Computed values

At the r²SCAN level, the (100) surface of RuNiAl3 [I4mm, No. 107] (slab thickness = 9.2 Å) shows a work function Φ of 4.0 eV.
At the PET-OMat-S (machine-learned potential) level, Fe3Co4Ni5 [Pmmm, No. 47] shows a bulk elastic modulus of 182 GPa.
According to HSE03, ZrSn3Se8 [P-3m1] has a computed widest DOS gap near the Fermi level EF of 0.628 eV and a computed occupied-unoccupied gap of 0.628 eV.
At the GGA-PBEsol level, a two-dimensional (2D) nanosheet of InGaSe2 (remark: doubtful) shows an ionization potential of 5.9 eV.
Measurements on bulk GaN (2H, P63mc) find a band gap of 3.39 eV (300 K). According to HSE06@PBE, the (10-10) surface of wurtzite GaN [P63mc] (8.3 Å film) has a computed band gap of 2.9 eV.
At the PET-OMat-S+D3(BJ) (machine-learned potential) level, Ga3Al5Sb3As5 [Cm, No. 8] shows an atomic volume of 25 Å³ per atom.
At the DFT-LDA level, the (0001) surface of hexagonal GeO2 (slab thickness = 9.4 Å) shows a surface energy γ of 1.1 J/m2.
According to SevenNet-0 (machine-learned potential), a neutral C vacancy in HfZr3CN3 [Amm2] (32-atom cell, from the pure elements) has a formation energy of 1.9 eV.
At the revPBE+D3(BJ) level, Sn2S3Te [Imm2, No. 44] shows a D(E) averaged from about 0.4 eV below to about 0.4 eV above EF of 0.166 states/eV per atom.
At the r²SCANh level, La at the Ba position in BaSrTiSnO6 [F-43m, No. 216] (on 1 of 4 sublattice sites) shows a computed widest DOS gap near the Fermi level EF of 4.276 eV, a computed occupied-unoccupied gap of 0.000 eV, a total magnetic moment per cell of 1 μB and a largest on-site spin moment of 0.196 μB.
At the PBEsol+U level, the (11-20) surface of Tl2TiF6 [P-3m1, No. 164] (slab thickness = 5.9 Å) shows an ionization potential of 7.4 eV.
At the r²SCAN level, a neutral B vacancy (site 3 of 3) in MgAl3B8 [Pmmm, No. 47] (48-atom supercell, referenced to the pure elements) shows a formation energy of 3.0 eV.
According to HSE03, the (11-20) surface of Cd2HgZn2S5 [R3m] (6.0 Å film) has a CBM depth below vacuum of 3.9 eV.
At the GGA-PBEsol level, the (11-20) surface of Si2CGe [P3m1, No. 156] (slab thickness = 7.0 Å) shows an ionization potential of 4.7 eV.
At the LAK level, Co2TaNb5S12 [P321] (remark: doubtful: it includes the strain energy of another functional's geometry) shows a formation energy per atom of -1.1 eV atom⁻¹.
At the r²SCAN level, W2Mo2S7Se [Pm, No. 6] shows a harmonic mean of the directional hole effective masses of 0.662 m_0.